| Crystal | Space group | Case | Theory | Remark | Result |
|---|---|---|---|---|---|
| orthorhombic gersdorffite (nickel sulfarsenide) | - | (100) face, 5.6 Å film | DFT (PBEsol) | - | D(E) averaged from about 0.2 eV below to about 0.2 eV above EF 0.533 states/eV per atom |
| ZnPtSr2 | P2_1/m, No. 11 | (100) face, 17.3 Å film | HISS | doubtful: it includes the strain energy of another functional's geometry | E_surf 0.50 J/m² |
| β-YDS | - | substitutional molybdenum on the silicon site (MoSi), 1 in 6 | r2SCAN meta-GGA | - | substitutional energy 4.71 eV |
| CuAgCo2 | I4/mmm, No. 139 | (100) face, 7.1 Å film | DFT (PBEsol) | - | E_surf 1.79 J/m² |
| CuYSTe | P2_1/c, No. 14 | - | HISS+SOC | - | effective mass of electrons 0.47 m0 |
| CuSbSeTe | C2/m, No. 12 | - | HSE06+D3(BJ) | - | calculated VBM–CBM gap 0.83 eV |
| NbTi4Zr2N7 | R-3m, No. 166 | substitutional oxygen on the nitrogen site (ON) (site 2 of 4), 14.3% O | DFT (PBEsol) | - | D(E) averaged from about 0.4 eV below to about 0.4 eV above EF 0.425 states/eV per atom |
| Ga2Al4Pd3Ru3 | C2/m, No. 12 | - | PET-OMAD-S (machine-learned potential) | - | polycrystalline transverse sound velocity 3.094 km/s; θD from the mean sound velocity 431.0 K |
| Pd2Ti | I4/mmm, No. 139 | (001) face, 8.6 Å film | optB88-vdW | - | electron work function 4.64 eV |
| Ti4CoPd | P4/mmm | (101) surface, 11.4 Å film | r2SCAN meta-GGA | - | D(E) averaged from about 0.2 eV below to about 0.2 eV above EF 0.816 states/eV per atom; spin polarization P close to the Fermi level 10.58 %; maximum spin magnetic moment on a single atom 1.232 μ_B |
| RbGaSbH | P3m1 | neutral Ne interstitial, 36-atom cell | r2SCAN meta-GGA | - | calculated largest Eg near the Fermi energy 1.058 eV; calculated gap between the highest occupied and lowest unoccupied levels 1.058 eV |
| AuZrGe2 | P4/mmm, No. 123 | substitutional lithium on the gold site (LiAu), 1 in 8 | r2SCAN meta-GGA | - | lattice constant a 4.324 Å; unit-cell parameter c 3.805 Å; mean dopant-site bond length (CN = 12) 2.915 Å; volumetric strain based on volume per atom -0.437 % |
| CrW4Ta3 | P4/mmm, No. 123 | substitutional molybdenum on the chromium site (MoCr), 1 in 4 | rMS-RPBEl | doubtful: it includes the strain energy of another functional's geometry | substitutional energy -0.46 eV |
| Ta3CrAl2C2 | P3m1 | neutral Cr vacancy, 32-atom cell | HSE06 hybrid DFT | - | D(E) averaged from about 0.4 eV below to about 0.4 eV above EF 0.252 states/eV per atom |
| full-Heusler GaCo2Fe | - | substitutional aluminum on the gallium site (AlGa), 1 in 8 | DFT (PBEsol) | - | substitutional energy -0.44 eV |
| CaRhSi | P4/nmm | Ni substituting for Si, 1 in 8 | optB86b-vdW | - | D(E) averaged from about 0.4 eV below to about 0.4 eV above EF 0.503 states/eV per atom |